| Compound | Symmetry | Case | Method | Remark | ΔE_f [eV] |
|---|---|---|---|---|---|
| ZrCrB | P4/nmm | neutral B interstitial, 24-atom cell, from the pure elements | optB88-vdW | doubtful: it includes the strain energy of another functional's geometry | 0.99 |
| SnBi₂SrO₆ | R3 | neutral native O interstitial, 30-atom cell, chemical potentials of the pure elements | rSCAN | doubtful: it includes the strain energy of another functional's geometry | 0.70 |
| GaRhLi₂ | F4̄3m | neutral Rh antisite on the Ga site, 32-atom cell, chemical potentials of the pure elements | PET-OMAD-S (machine-learned potential) | - | 1.71 |
| W₃NbSe₄Te₄ | P3m1 | neutral W antisite on the Se site (site 2 of 4), 36-atom cell, chemical potentials of the pure elements | r2SCAN+rVV10 | - | 5.40 |
| Cr3Si-type PtTa₃ | - | neutral O interstitial defect, 32-atom simulation cell, Ta-rich chemical potentials | DFT-r2SCAN | - | -2.46 |
| germanium diselenide (GeSe₂) | I4̄2d | neutral Se-site vacancy, 30-atom simulation cell, Ge-rich chemical potentials | PET-OMat-S (machine-learned potential) | - | 0.80 |
| SnThRb₂S₄ | P2/m | neutral Sn-site vacancy, 32-atom cell, chemical potentials of the pure elements | DFT-r2SCAN | - | 1.64 |
| Ca₈Sr₃Ba₃ | P1̄ | neutral Ca-site vacancy (next to 2 Ba, 6 Ca and 4 Sr), 28-atom cell, chemical potentials of the pure elements | DFT-HSE06 | doubtful: it includes the strain energy of another functional's geometry | 1.02 |
| AuTeSe | P2/c | neutral Au vacancy (4-fold site), 24-atom cell, from the pure elements | mBEEF | doubtful: it includes the strain energy of another functional's geometry | 1.07 |
| Mo₃ZrS₇Te | P3m1 | neutral S-site vacancy (site 6 of 7), 36-atom cell, chemical potentials of the pure elements | rev-vdW-DF2 | - | 3.50 |
| TiRhAl5 | P4/mmm | neutral Ti vacancy, 28-atom cell, from the pure elements | PET-OMat-S (machine-learned potential) | - | 1.25 |
| TaTiHf₂N | P4/mmm | neutral Hf antisite on the Ta site, 30-atom cell, chemical potentials of the pure elements | r2SCAN+SOC | - | 0.05 |
| Sc4SbS3 | P63/mmc | neutral Sc-on-Sb antisite, 48-atom cell, from the pure elements | r2SCAN+D3(BJ)-ATM | doubtful | 3.27 |
| AlCr₇VTa₃ | P3m1 | neutral Cr-site vacancy (site 2 of 3), 36-atom cell, chemical potentials of the pure elements | DFT-HSE06 | doubtful: it includes the strain energy of another functional's geometry | 2.25 |
| Ni₆ScP₄ | P6̄m2 | neutral Ni-site vacancy (11-fold site), 33-atom cell, chemical potentials of the pure elements | DFT-HSE06 | doubtful: it includes the strain energy of another functional's geometry | 1.34 |
| Ti₅Te₈ | C2/m | neutral native Ti interstitial, 26-atom simulation cell, Te-rich chemical potentials | DFT-r2SCAN | - | 1.72 |
| W₄C₃ | I4/mmm | neutral C-site vacancy (site 2 of 2), 35-atom simulation cell, C-rich chemical potentials | DFT-PBEsol | - | -0.30 |
| HfGe3Si2N8 | R3m | neutral N vacancy (next to 3 Ge and 1 Si), 28-atom cell, from the pure elements | DFT (LDA) | doubtful: it includes the strain energy of another functional's geometry | 4.31 |
| In₂Au₂Ba₇ | C2/m | neutral Ba-site vacancy (site 1 of 3), 33-atom cell, chemical potentials of the pure elements | DFT-r2SCAN | - | 1.46 |
| Ni₂RhHf | P4/mmm | neutral C interstitial defect, 32-atom cell, chemical potentials of the pure elements | DFT-PBEsol | - | -0.84 |
| Zn₆Ca₂Si₃ | P31m | neutral Zn-site vacancy (4-fold site), 33-atom cell, chemical potentials of the pure elements | DFT-r2SCAN | doubtful: it includes the strain energy of another functional's geometry | 1.28 |
| AlPd₁₄Nb | P4/mmm | neutral Pd-site vacancy (site 4 of 5), 32-atom cell, chemical potentials of the pure elements | SOGGA | doubtful: it includes the strain energy of another functional's geometry | 1.89 |
| Pt₃Ti₂Zr₃ | P6₃/mcm | neutral native Ti interstitial, 32-atom cell, chemical potentials of the pure elements | PET-MAD-S 1.6 (machine-learned potential) | - | 2.27 |
| Fr4TiSe4 | I-42m | neutral Ti vacancy, 36-atom cell, from the pure elements | DFT-PBEsol | - | 7.51 |
| Zn₅Au₇La | C2 | neutral Au-site vacancy (next to 6 Au, 2 La and 4 Zn), 26-atom cell, chemical potentials of the pure elements | MACE-MPA-0 (machine-learned potential) | doubtful | 0.76 |
| AlGa₄N₂As₃ | R3m | neutral N-site vacancy (next to 4 Ga), 30-atom cell, chemical potentials of the pure elements | DFT-r2SCAN | doubtful: a reported test of magnetic order or of stability may not show what is said of it | 1.04 |
| Pt₄SrBa₈ | P1̄ | neutral native Ba interstitial, 26-atom cell, chemical potentials of the pure elements | DFT-HSE06 | doubtful: it includes the strain energy of another functional's geometry | 1.01 |
| Ti₃S₅Te | P3m1 | neutral Ti-site vacancy (site 3 of 3), 36-atom cell, chemical potentials of the pure elements | rVV10 | - | 3.60 |
| Al₅Ga₃PAs₇ | Pm | neutral As-site vacancy (site 7 of 7), 32-atom cell, chemical potentials of the pure elements | DFT-r2SCAN | doubtful: it includes the strain energy of another functional's geometry | 4.21 |
| Cr₄TaSc | F4̄3m | neutral Cr-site vacancy, 24-atom cell, chemical potentials of the pure elements | DFT-HSE06 | doubtful: it includes the strain energy of another functional's geometry | 3.12 |
| LaLuAl2O6 | Imm2 | neutral La vacancy, 40-atom cell, from the pure elements | SevenNet-0 (machine-learned potential) | - | 11.90 |
| VPt6Pd | P4/mmm | neutral Pt vacancy (next to 8 Pt and 4 V), 32-atom cell, from the pure elements | DFT-HSE06 | doubtful: it includes the strain energy of another functional's geometry | 1.17 |